DFT results

The (120) facet of orthorhombic Rh4SnBi intermetallic (Pmn21, orthorhombic) was studied in DFT-r2SCAN (remark: on (120), C next to Rh, O to Bi and Rh), where its CO2 dissociated-state energy with the fragments next to each other (r2SCAN meta-GGA) equals -0.08 eV.
Within DFT-r2SCAN, the (001) surface of Ni3SnBi (Pnma) (remark: on (001), C next to Ni, O to Ni and Sn) is found to have a CO2 dissociated-state energy with the fragments next to each other (r2SCAN meta-GGA) of 0.19 eV.